{"formula": "Si₂O≡Si• centre near the interface of SiO2 on Si0.75Ge0.25(001) pseudomorphically strained to Si", "case": "0.7 Å into the Si0.75Ge0.25 from interface 2, total charge 0, reaction: Si-F → bare Si + F in a nearby bond", "xc": "HSE06", "remark": "one path at one site in one model; not checked against measurements", "energy of the final state relative to the initial state [eV]": 2.09}